Computed values

r2SCAN meta-GGA predicts that MoRu$_3$ (Pmm2) has a rms displacement at 298 K (Mo, a) of 0.055 Å, a rms displacement at 298 K (Mo, b) of 0.060 Å, a rms displacement at 298 K (Mo, c) of 0.054 Å, a rms displacement at 298 K (Ru, a) of 0.054 Å, a rms displacement at 298 K (Ru, b) of 0.056 Å and a rms displacement at 298 K (Ru, c) of 0.052 Å. r2SCAN meta-GGA gives GeRuS (Pmn2$_1$) a rms displacement at 298 K (S, a) of 0.060 Å, a rms displacement at 298 K (S, b) of 0.059 Å and a rms displacement at 298 K (S, c) of 0.061 Å. r2SCAN meta-GGA predicts that Sc$_3$ZrO$_6$ (P2$_1$/m) has a rms displacement at 298 K (Sc, a) of 0.066 Å, a rms displacement at 298 K (Sc, b) of 0.059 Å, a rms displacement at 298 K (Sc, c) of 0.062 Å, a rms displacement at 298 K (Zr, a) of 0.055 Å, a rms displacement at 298 K (Zr, b) of 0.063 Å and a rms displacement at 298 K (Zr, c) of 0.056 Å. r2SCAN meta-GGA gives brownmillerite-type Ca$_2$Al$_2$O$_5$ a rms displacement at 298 K (Ca, a) of 0.066 Å, a rms displacement at 298 K (Ca, b) of 0.074 Å, a rms displacement at 298 K (Ca, c) of 0.084 Å, a rms displacement at 298 K (Al, a) of 0.077 Å, a rms displacement at 298 K (Al, b) of 0.060 Å and a rms displacement at 298 K (Al, c) of 0.060 Å. r2SCAN meta-GGA gives Na3LiPb2O6 (C2/m) a rms displacement at 298 K (Na, a) of 0.109 Å, a rms displacement at 298 K (Na, b) of 0.106 Å, a rms displacement at 298 K (Na, c) of 0.100 Å, a rms displacement at 298 K (Li, a) of 0.146 Å, a rms displacement at 298 K (Li, b) of 0.146 Å and a rms displacement at 298 K (Li, c) of 0.182 Å. r2SCAN meta-GGA predicts that BaAsF5 (Pbcm) has a rms displacement at 298 K (F, a) of 0.166 Å, a rms displacement at 298 K (F, b) of 0.170 Å and a rms displacement at 298 K (F, c) of 0.152 Å. r2SCAN meta-GGA predicts that Zn$_2$TaN$_3$ (Cmc2$_1$) has a rms displacement at 298 K (N, a) of 0.075 Å, a rms displacement at 298 K (N, b) of 0.075 Å and a rms displacement at 298 K (N, c) of 0.080 Å. r2SCAN meta-GGA gives BaZn$_3$(BO$_3$)$_2$F$_2$ (P-3) a rms displacement at 298 K (Ba, c) of 0.099 Å, a rms displacement at 298 K (Ba, perpendicular to c) of 0.096 Å, a rms displacement at 298 K (Zn, c) of 0.097 Å, a rms displacement at 298 K (Zn, perpendicular to c) of 0.077 Å, a rms displacement at 298 K (B, c) of 0.093 Å and a rms displacement at 298 K (B, perpendicular to c) of 0.070 Å. r2SCAN+rVV10 gives Na$_2$Ca$_3$Br$_8$ (C2/m) a rms displacement at 298 K (Na, a) of 0.197 Å, a rms displacement at 298 K (Na, b) of 0.179 Å, a rms displacement at 298 K (Na, c) of 0.223 Å, a rms displacement at 298 K (Ca, a) of 0.180 Å, a rms displacement at 298 K (Ca, b) of 0.157 Å and a rms displacement at 298 K (Ca, c) of 0.152 Å. r2SCAN+rVV10 predicts that Ca$_5$Al$_2$Sb$_6$ (Pbam) has a rms displacement at 298 K (Sb, a) of 0.101 Å, a rms displacement at 298 K (Sb, b) of 0.100 Å and a rms displacement at 298 K (Sb, c) of 0.101 Å. r2SCAN meta-GGA predicts that KNO$_3$ phase IV (Pnma) has a rms displacement at 298 K (K, a) of 0.157 Å, a rms displacement at 298 K (K, b) of 0.136 Å, a rms displacement at 298 K (K, c) of 0.144 Å, a rms displacement at 298 K (N, a) of 0.133 Å, a rms displacement at 298 K (N, b) of 0.135 Å and a rms displacement at 298 K (N, c) of 0.132 Å. r2SCAN meta-GGA gives Sr$_2$WN$_3$ (P-1) a rms displacement at 298 K (Sr, a) of 0.099 Å, a rms displacement at 298 K (Sr, b) of 0.084 Å, a rms displacement at 298 K (Sr, c) of 0.090 Å, a rms displacement at 298 K (W, a) of 0.071 Å, a rms displacement at 298 K (W, b) of 0.066 Å and a rms displacement at 298 K (W, c) of 0.068 Å.